Computed values

compound & space group & functional & result \\
\hline
monoclinic Cs1 Cu1 Mn1 Se3 & No. 11 & r2SCAN+rVV10 & 4p-projected electron count per Se site in the occupied bands 4.8; DOS-weighted average of E − EF over occupied Se 4p states -3.18 eV \\
orthorhombic Fe1 In1 La4 & No. 71 & DFT (r2SCAN) & 5s-projected electron count per In site in the occupied bands 1.2; DOS-weighted average of E − EF over occupied In 5s states -5.24 eV; 5p-projected electron count per In site in the occupied bands 2.2; DOS-weighted average of E − EF over occupied In 5p states -1.23 eV \\
monoclinic As1 Ir1 P1 & No. 4 & DFT (r2SCAN) & 5d-projected electron count per Ir site in the occupied bands 7.8; DOS-weighted average of E − E_VBM over occupied Ir 5d states -3.39 eV; 4s-projected electron count per As site in the occupied bands 1.7; DOS-weighted average of E − E_VBM over occupied As 4s states -11.18 eV; 4p-projected electron count per As site in the occupied bands 3.4; DOS-weighted average of E − E_VBM over occupied As 4p states -3.79 eV \\
triclinic K1 Rb1 S2 Se1 Sn1 & No. 2 & r2SCAN+rVV10 & 4p-projected electron count per Rb site in the occupied bands 6.0; DOS-weighted average of E − E_VBM over occupied Rb 4p states -10.03 eV; 3p-projected electron count per K site in the occupied bands 6.0; DOS-weighted average of E − E_VBM over occupied K 3p states -12.79 eV; 5s-projected electron count per Sn site in the occupied bands 1.2; DOS-weighted average of E − E_VBM over occupied Sn 5s states -7.80 eV \\
triclinic O5 V3 & No. 2 & r2SCAN+U & 3d-projected electron count per V site in the occupied bands 3.0; DOS-weighted average of E − E_VBM over occupied V 3d states -3.09 eV; 2p-projected electron count per O site in the occupied bands 5.0; DOS-weighted average of E − E_VBM over occupied O 2p states -4.72 eV \\
rhombohedral As3 O12 Rb1 Zr2 & No. 167 & DFT (r2SCAN) & 4p-projected electron count per Rb site in the occupied bands 6.0; DOS-weighted average of E − E_VBM over occupied Rb 4p states -8.17 eV; 4d-projected electron count per Zr site in the occupied bands 1.7; DOS-weighted average of E − E_VBM over occupied Zr 4d states -3.23 eV; 4s-projected electron count per As site in the occupied bands 0.5; DOS-weighted average of E − E_VBM over occupied As 4s states -8.19 eV \\
monoclinic O6 Pd1 V2 & No. 12 & DFT (r2SCAN) & 4d-projected electron count per Pd site in the occupied bands 8.4; DOS-weighted average of E − E_VBM over occupied Pd 4d states -2.28 eV; 3d-projected electron count per V site in the occupied bands 2.9; DOS-weighted average of E − E_VBM over occupied V 3d states -4.58 eV; 2p-projected electron count per O site in the occupied bands 4.8; DOS-weighted average of E − E_VBM over occupied O 2p states -4.09 eV \\
rhombohedral Ir1 Sc3 Zn8 & No. 160 & DFT (r2SCAN) & 3d-projected electron count per Sc site in the occupied bands 2.2; DOS-weighted average of E − EF over occupied Sc 3d states -1.80 eV; 5d-projected electron count per Ir site in the occupied bands 8.3; DOS-weighted average of E − EF over occupied Ir 5d states -2.52 eV; 3d-projected electron count per Zn site in the occupied bands 10; DOS-weighted average of E − EF over occupied Zn 3d states -7.70 eV \\